formula  symmetry  method  remark  ratio of bulk modulus to shear modulus  longitudinal sound velocity [km/s]  transverse sound velocity [km/s]  mean sound speed [km/s]  Debye temperature [K]  amorphous limit of the lattice thermal conductivity [W/m-K]
Ba<sub>4</sub>Nb<sub>4</sub>O<sub>11</sub>  Cmmm, orthorhombic  r²SCAN  metallic, and in good metals electrons carry most of the heat  1.84  6.48  3.64  4.05  494  1.3